r2SCAN run on monoclinic Lu2O3, (100) slab, 17.9 Å thick finished: surface formation energy = 1.39 J m-2
HSE06 run on intermetallic Ti3Fe2Pd in P4/mmm, (110) slab, 10.1 Å thick (remark: doubtful: it includes the strain energy of another functional's geometry) finished: surface formation energy = 2.49 J m-2
r2SCAN run on IrPt3Sb8 (iridium platinum antimonide) in R-3, (0001) slab, 11.2 Å thick finished: surface formation energy = 1.11 J m-2
CHGNet 0.3.0 (machine-learned potential) run on Na2Li2NpO5 (sodium lithium neptunium oxide) in Cm, (010) slab, 6.7 Å thick finished: surface formation energy = 0.32 J m-2
r2SCAN run on PtAu in P63/mmc, (10-10) surface, 12.1 Å film finished: surface formation energy = 1.08 J m-2
LDA run on MgY8S4 (magnesium yttrium sulfide) in I4/m, (101) slab, 11.0 Å thick (remark: doubtful: it includes the strain energy of another functional's geometry) finished: surface formation energy = 1.41 J m-2
r2SCAN+D3(BJ) run on Ag4SnSb (silver tin antimonide) in P4/mmm, (110) slab, 10.5 Å thick finished: surface formation energy = 0.64 J m-2
r2SCAN run on Zr2Ge (zirconium germanide) in I4/mcm, (101) slab, 8.3 Å thick finished: surface formation energy = 1.95 J m-2
revTPSS run on Pb5S2SeTe2 in Imm2, (010) slab, 6.2 Å thick (remark: doubtful: it includes the strain energy of another functional's geometry) finished: surface formation energy = 0.12 J m-2
rMS-RPBEl run on VCr8 in I4/mmm, (100) surface, 8.5 Å film (remark: doubtful: it includes the strain energy of another functional's geometry) finished: surface formation energy = 3.81 J m-2
HISS run on Sc2Au4ZnGa in R-3m, (11-20) surface, 6.9 Å film (remark: doubtful: it includes the strain energy of another functional's geometry) finished: surface formation energy = 1.11 J m-2
MS-PBEl run on Ag2Te3 in Immm, (010) surface, 4.3 Å film (remark: doubtful: it includes the strain energy of another functional's geometry) finished: surface formation energy = 0.41 J m-2
PET-MAD-S 1.6 (machine-learned potential) run on intermetallic Sr2Bi3 in Pnna, (001) slab, 6.6 Å thick finished: surface formation energy = 0.69 J m-2
HSE06 run on Ni5Ge (nickel germanide) in Cmmm, (100) slab, 10.6 Å thick (remark: doubtful: it includes the strain energy of another functional's geometry) finished: surface formation energy = 1.82 J m-2
sX-LDA run on intermetallic Mg6RhAg in I4/mmm, (100) slab, 9.1 Å thick (remark: doubtful: it includes the strain energy of another functional's geometry) finished: surface formation energy = 0.96 J m-2
r2SCAN run on intermetallic MoPtNi2 in I4/mmm, (100) slab, 5.6 Å thick finished: surface formation energy = 2.63 J m-2
r2SCAN run on ZrTiN2 (zirconium titanium nitride) in I4_1/amd, (001) slab, 6.6 Å thick finished: surface formation energy = 1.48 J m-2
HSE06 run on intermetallic HfFeRhAl in F-43m, (110) slab, 6.5 Å thick (remark: doubtful: it includes the strain energy of another functional's geometry) finished: surface formation energy = 1.90 J m-2
PET-OMat-S (machine-learned potential) run on Hf4NiGe4 (hafnium nickel germanide) in C2/m, (110) slab, 13.8 Å thick finished: surface formation energy = 1.88 J m-2
HSEsol run on intermetallic TiAgZnIn in P4mm, (110) slab, 6.3 Å thick (remark: doubtful: it includes the strain energy of another functional's geometry) finished: surface formation energy = 1.41 J m-2
HSE06 run on InSnBi in I4mm, (100) surface, 5.4 Å film (remark: doubtful: it includes the strain energy of another functional's geometry) finished: surface formation energy = 0.27 J m-2
HSE06 run on BaNiSn in P213, (001) surface, 10.3 Å film (remark: doubtful: it includes the strain energy of another functional's geometry) finished: surface formation energy = 0.79 J m-2
r2SCAN run on intermetallic Zr3PtPd2Zn3 in P-62m, (10-10) slab, 12.3 Å thick finished: surface formation energy = 1.92 J m-2
HISS run on Sc2Ti2Sn2O (scandium titanium tin oxide) in I4/mmm, (100) slab, 6.2 Å thick (remark: doubtful: it includes the strain energy of another functional's geometry) finished: surface formation energy = 1.40 J m-2
r2SCAN run on Zr2N2O in C2/m, (001) slab, 13.4 Å thick finished: surface formation energy = 2.64 J m-2
SevenNet-l3i5 (machine-learned potential) run on NaScS2 (sodium scandium sulfide) in R-3m, (11-20) slab, 7.4 Å thick finished: surface formation energy = 0.66 J m-2
PET-OMat-S (machine-learned potential) run on Sc5GeSe5 in C2/m, (100) slab, 11.4 Å thick finished: surface formation energy = 1.14 J m-2
r2SCAN run on Ba4SbTe2Cl in I4/mmm, (100) surface, 3.4 Å film finished: surface formation energy = 0.36 J m-2
PET-OMAD-S (machine-learned potential) run on MoPt4 in I4/mmm, (110) surface, 3.9 Å film finished: surface formation energy = 2.35 J m-2
HISS run on CuS2 (copper sulfide) in R-3m, (10-10) slab, 8.4 Å thick (remark: doubtful: it includes the strain energy of another functional's geometry) finished: surface formation energy = 0.26 J m-2
PET-OMat-S (machine-learned potential) run on intermetallic Cu4Al3 in R3m, (11-20) slab, 5.4 Å thick finished: surface formation energy = 1.21 J m-2
HSE06 run on Sc4CP2 in Pbam, (010) slab, 5.2 Å thick (remark: doubtful: it includes the strain energy of another functional's geometry) finished: surface formation energy = 1.71 J m-2